{"compound": "olivine-type Ca2GeS4", "system": "(100) surface plane, top layer Ca, then 2 S, from the bulk band edges", "method": "r2SCAN+rVV10", "electron affinity χ [eV]": 3.92}
{"compound": "nickel(II) selenite (NiSeO3)", "space_group": "Pnma", "system": "(100) surface plane, top layer 2 O, then O, from the bulk band edges", "method": "HSE06", "electron affinity χ [eV]": 3.90}
{"compound": "scandium thiophosphate (ScPS4)", "space_group": "P-1", "system": "(010) surface plane, top layer S, then S and P, from the bulk band edges", "method": "HSE06", "electron affinity χ [eV]": 4.45}
{"compound": "half-Heusler DyPtSb", "system": "(311) surface plane, top layer Dy, then Sb, from the bulk band edges", "method": "HSE06", "remark": "4f levels left out", "electron affinity χ [eV]": 2.13}
{"compound": "CuPS3", "space_group": "P4_2/mnm", "system": "(100) surface plane, top layer 2 S, then S, from the bulk band edges", "method": "r2SCAN", "electron affinity χ [eV]": 4.12}
{"compound": "ordered CuInSe1.5S0.5", "space_group": "C2", "system": "(110) surface plane, top layer S, then In, from the bulk band edges", "method": "HSE06", "electron affinity χ [eV]": 4.98}
{"compound": "Zn4B6O12Se", "space_group": "I-43m", "system": "(100) surface plane, top layer a half-occupied layer of B, then 2 Zn, from the bulk band edges", "method": "HSE06", "electron affinity χ [eV]": 2.26}
{"compound": "antifluorite dilithium selenide", "system": "(110) surface plane, top layer Li2Se, then Li2Se, from the bulk band edges", "method": "HSE06", "electron affinity χ [eV]": 1.98}
{"compound": "C13H14Cl2N2Zn", "space_group": "P2_1/m", "system": "(100) surface plane, top layer Cl (out of C2Cl), then Cl, ZnH2, 2 H, C2H2, N2H2, 2 C (out of C2Cl) and 2 H, from the bulk band edges", "method": "HSE06", "electron affinity χ [eV]": 3.64}
{"compound": "sulvanite Cu3VS4", "system": "(111) surface plane, top layer 3 Cu, then S, from the bulk band edges", "method": "r2SCAN", "electron affinity χ [eV]": 4.77}
{"compound": "La3VO5(OH)3", "space_group": "P2_1/m", "system": "(121) surface plane, top layer H (out of VO2H), then O (out of O2H), OH (out of O2H), 4 O, VO2 (out of VO2H) and 3 La, from the bulk band edges", "method": "r2SCAN+U", "electron affinity χ [eV]": 1.93}
{"compound": "ordered Ba0.75Sr0.25O", "space_group": "Cmmm", "system": "(010) surface plane, top layer Ba2O2, then BaSrO2, from the bulk band edges", "method": "HSE06", "electron affinity χ [eV]": 0.01}
{"compound": "VPS4", "space_group": "C2/m", "system": "(11-1) surface plane, top layer S, then S, P and V, from the bulk band edges", "method": "r2SCAN+rVV10", "electron affinity χ [eV]": 5.41}
{"compound": "Ba2NiTeO6", "space_group": "R-3m", "system": "(10-14) surface plane, top layer a half-occupied layer of Ba, then O, from the bulk band edges", "method": "HSE06", "electron affinity χ [eV]": 1.07}
{"compound": "BaCa2Te3", "space_group": "P-3m1", "system": "(10-11) surface plane, top layer a half-occupied layer of Ba, then Te, from the bulk band edges", "method": "r2SCAN+rVV10", "electron affinity χ [eV]": 2.43}
{"compound": "Zn2Ti3O8", "space_group": "P4332", "system": "(100) surface, ending in Zn over TiO4, from the bulk band edges", "method": "r2SCAN", "electron affinity χ [eV]": 4.11}
{"compound": "BaPdF4", "space_group": "I4/mcm", "system": "(100) surface plane, top layer 2 F, then BaPd, from the bulk band edges", "method": "r2SCAN", "electron affinity χ [eV]": 4.25}
{"compound": "BaMg5Bi4", "space_group": "P-3m1", "system": "(0001) surface, ending in half a plane of Mg over Bi, from the bulk band edges", "method": "r2SCAN+rVV10", "electron affinity χ [eV]": 3.55}
{"compound": "BaHfN2", "space_group": "P4/nmm", "system": "(001) surface plane, top layer Ba, then N, from the bulk band edges", "method": "r2SCAN", "electron affinity χ [eV]": 0.36}
{"compound": "LaSiAs3", "space_group": "Pna2_1", "system": "(110) surface plane, top layer La, then LaAs, from the bulk band edges", "method": "r2SCAN", "electron affinity χ [eV]": 4.14}
{"compound": "Nb2Ir2InSb", "space_group": "I-42d", "system": "(101) surface plane, top layer NbSb, then Ir, from the bulk band edges", "method": "r2SCAN", "electron affinity χ [eV]": 3.81}
{"compound": "vanadyl molybdate (VMoO5)", "space_group": "P4/n", "system": "(201) surface plane, top layer O, then O (out of VO2), VO (out of VO2) and O, from the bulk band edges", "method": "r2SCAN+rVV10", "electron affinity χ [eV]": 5.15}
{"compound": "Sr2GeSe2S2", "space_group": "Ama2", "system": "(010) surface plane, top layer a half-occupied layer of Sr, then S, from the bulk band edges", "method": "HSE06", "electron affinity χ [eV]": 1.69}
{"compound": "TlAgTe", "space_group": "Pnma", "system": "(001) surface plane, top layer Tl, then Te, from the bulk band edges", "method": "r2SCAN+rVV10", "electron affinity χ [eV]": 3.36}
{"compound": "half-Heusler ErAuSn", "system": "(311) surface plane, top layer a half-occupied layer of Au, then Er, from the bulk band edges", "method": "HSE06", "remark": "4f levels left out", "electron affinity χ [eV]": 2.91}
{"compound": "AgInTeS", "space_group": "Cc", "system": "(010) surface plane, top layer InTeS, then Ag, from the bulk band edges", "method": "HSE06", "electron affinity χ [eV]": 4.65}
{"compound": "C12H8FeN10", "space_group": "C2/m", "system": "(001) surface, ending in H over N, from the bulk band edges", "method": "HSE06", "electron affinity χ [eV]": 2.69}
{"compound": "PtN2", "space_group": "Pa-3", "system": "(110) surface, ending in PtN2 (out of Pt2N2) over N, from the bulk band edges", "method": "r2SCAN", "electron affinity χ [eV]": 3.65}
{"compound": "RbNTeO3F4", "space_group": "P-1", "system": "(100) surface plane, top layer O, then O, a half-occupied layer of N2F4 and Rb, from the bulk band edges", "method": "r2SCAN", "electron affinity χ [eV]": 3.98}
{"compound": "Zn3Se2S", "space_group": "Cc", "system": "(010) surface plane, top layer Zn2SeS, then Zn2SeS, from the bulk band edges", "method": "HSE06", "electron affinity χ [eV]": 3.72}
{"compound": "Fe(SO4)F", "space_group": "C2/c", "system": "(10-1) surface, ending in O over FeSO2F, from the bulk band edges", "method": "r2SCAN+U", "electron affinity χ [eV]": 6.20}
{"compound": "TiV2O4", "space_group": "Fd-3m", "system": "(311) surface, ending in V over 4 O, from the bulk band edges", "method": "r2SCAN+U", "electron affinity χ [eV]": 2.29}